{"formula": "LuZn2PS2", "sg": "P63mc", "xc": "r²SCAN+rVV10", "density [g/cm³]": 5.54, "energy above competing phases [meV/atom]": 5, "cohesive energy [eV/atom]": 4.19}
{"formula": "half-Heusler SnPdHf", "xc": "r²SCAN", "density [g/cm³]": 10.60, "energy above competing phases [meV/atom]": -172, "cohesive energy [eV/atom]": 5.35}
{"formula": "MgAu2In", "sg": "Fm-3m", "xc": "r²SCAN", "density [g/cm³]": 11.86, "energy above competing phases [meV/atom]": 38, "cohesive energy [eV/atom]": 3.15, "states at Fermi level [per eV per atom]": 0.25}
{"formula": "VCoP", "sg": "Pnma", "case": "no spin", "xc": "PBE", "density [g/cm³]": 6.82, "cohesive energy [eV/atom]": 5.47, "states at Fermi level [per eV per atom]": 0.98}
{"formula": "ArCuF", "sg": "P4/nmm, tetragonal", "xc": "r²SCAN+D4", "density [g/cm³]": 3.12, "states at Fermi level [per eV per atom]": 0.10}
{"formula": "Pr2TlSb4", "sg": "P-4m2", "xc": "r²SCAN+rVV10", "density [g/cm³]": 7.47, "states at Fermi level [per eV per atom]": 0.373}
{"formula": "MgFeO2", "sg": "C2/c", "xc": "r²SCAN+U", "density [g/cm³]": 4.75, "energy above competing phases [meV/atom]": 18}
{"formula": "L10 PtCo", "sg": "P4/mmm, tetragonal", "measured": "PtCo (phase not stated): density = 15.7 g/cm³ (X-ray density)", "xc": "PBEsol", "density [g/cm³]": 16.29, "states at Fermi level [per eV per atom]": 1.01}
{"formula": "NaTi2O4", "sg": "P2/m", "xc": "r²SCAN+U", "density [g/cm³]": 3.49, "energy above competing phases [meV/atom]": 51}
{"formula": "PtNa2H4", "sg": "I4/mmm, tetragonal", "xc": "r²SCAN", "density [g/cm³]": 4.53, "energy above competing phases [meV/atom]": -31, "cohesive energy [eV/atom]": 2.90}
{"formula": "Bi4As2Te3", "sg": "P-3m1, trigonal", "xc": "r²SCAN+rVV10", "density [g/cm³]": 8.10, "energy above competing phases [meV/atom]": 28, "cohesive energy [eV/atom]": 2.79}
{"formula": "Ti2Ni7O11", "sg": "C2/m, monoclinic", "xc": "r²SCAN+U", "density [g/cm³]": 5.73, "energy above competing phases [meV/atom]": 48}
{"formula": "VFeP2", "sg": "Pmn21", "xc": "r²SCAN", "density [g/cm³]": 5.46, "cohesive energy [eV/atom]": 4.65, "states at Fermi level [per eV per atom]": 0.257}
{"formula": "Cs2PbSn", "sg": "C2/c", "xc": "r²SCAN", "density [g/cm³]": 4.88, "energy above competing phases [meV/atom]": 11}
{"formula": "CrPdRbF6", "sg": "P4/nmm, tetragonal", "xc": "r²SCAN+U", "density [g/cm³]": 4.30}
{"formula": "beta-MnSe", "measured": "MnSe (Fm-3m): density = 5.45 g/cm³; MnSe (α, Fm-3m): cohesive energy = 697.5 kJ/mol (298 K, mass spectrometry)", "xc": "PBE", "density [g/cm³]": 4.55, "energy above competing phases [meV/atom]": -50, "cohesive energy [eV/atom]": 3.70}
{"formula": "GaVRu2", "sg": "I4/mmm, tetragonal", "xc": "r²SCAN", "density [g/cm³]": 10.06, "energy above competing phases [meV/atom]": 38, "cohesive energy [eV/atom]": 5.53, "states at Fermi level [per eV per atom]": 0.054}
{"formula": "K3Ni2F7", "sg": "I4/mmm", "xc": "r²SCAN+U", "density [g/cm³]": 3.60, "energy above competing phases [meV/atom]": -1}
{"formula": "ZrSiTe", "sg": "P4/nmm, tetragonal", "measured": "density = 6.309 g/cm³ (tetragonal, X-ray density from lattice parameters)", "xc": "rev-vdW-DF2", "density [g/cm³]": 6.32, "states at Fermi level [per eV per atom]": 0.14}
{"formula": "Ru2Gd5O12", "sg": "C2/m, monoclinic", "xc": "r²SCAN", "density [g/cm³]": 7.59, "energy above competing phases [meV/atom]": -29, "cohesive energy [eV/atom]": 6.44}
{"formula": "CuGdBaTe3", "sg": "Cmcm, orthorhombic", "xc": "r²SCAN", "density [g/cm³]": 6.42, "cohesive energy [eV/atom]": 4.26}
{"formula": "CrRbO2", "sg": "R-3m, rhombohedral", "xc": "r²SCAN+rVV10", "density [g/cm³]": 5.49, "energy above competing phases [meV/atom]": 20, "cohesive energy [eV/atom]": 4.66}
{"formula": "beta-FeNaO2", "measured": "density = 3.36 g/cm³ (β, orthorhombic, calculated from X-ray cell)", "xc": "r²SCAN+U", "density [g/cm³]": 3.39, "energy above competing phases [meV/atom]": -93}
{"formula": "VLi2NaO4", "sg": "I-42m, tetragonal", "xc": "r²SCAN", "density [g/cm³]": 2.80, "energy above competing phases [meV/atom]": 12, "cohesive energy [eV/atom]": 5.01}